SiC (space group No. 216), interstitial Al at the core of the pure-edge Lomer dislocation with Si core atoms, Burgers vector 1/2⟨110⟩, line along ⟨110⟩, glide plane (001), core structure: 5/7 ring, one defect per 12.3 Å of line by r2SCAN (remark: the crystal between the cell's cores is strongly sheared) → distance from Al to its nearest atom (at the core, charge +1) 1.93 Å, Löwdin charge of Al (at the core, charge +1) 0.50 e, distance of its best site from the core's centre (charge +1) 0.3 Å, excess Voronoi volume of its best site in the clean core (charge +1) 18.5 %